1. a-SnO2–ZnO–In2O3 (50.3 mol% SnO2, 42.8 mol% ZnO, 7 mol% In2O3): r2SCAN+rVV10 (remark: a learned potential made the glass) density 6.28 g/cm³
2. a-Hf0.73Lu0.16Al0.11O0.75N0.75: r2SCAN+rVV10 (remark: a learned potential made the glass) density 9.46 g/cm³
3. Fe42Co31Mo15Ta12 metallic glass (at.%): r²SCAN (remark: a learned potential made the glass; some cells are partly ordered) density 10.0 g/cm³
4. W63Mo37 metallic glass (at.%): r²SCAN (remark: a learned potential made the glass; some cells are partly ordered) density 15.4 g/cm³
5. amorphous Sb9Ga7Se58.8Te25.2: a learned potential density 4.971 g/cm³, number density 31.701 atoms/nm³
6. Co66Ti12B22 metallic glass (at.%): r²SCAN (remark: a learned potential made the glass) density 7.67 g/cm³
7. amorphous Hf93La7 oxide: r2SCAN+rVV10 (remark: a learned potential made the glass) density 9.20 g/cm³
8. W71Al29 metallic glass (at.%): r²SCAN (remark: a learned potential made the glass) density 14.415 g/cm³, mean coordination 12.447, mean bond length 2.831 Å, formation energy 0.240 eV/atom